DFT results

rocksalt-structured GaN with substitutional Er at a cation fraction of 8.33%, stress-free, one quasi-random Ga44Er4N48 cell by LDA (remark: not checked against measurements) → unit-cell dimension a 4.246 Å
Ru(cymene)(chd) adsorbed on Ru(0001) precovered with 3.8 NH per nm², 1.59 nm² cell, chd: 1,3-cyclohexadiene, cymene: p-cymene by RPBE//rev-vdW-DF2 (remark: the same calculation in rev-vdW-DF2 missed its lab check on clean surfaces) → surface binding energy of the adsorbate, E_b (negative if bound) 0.47 eV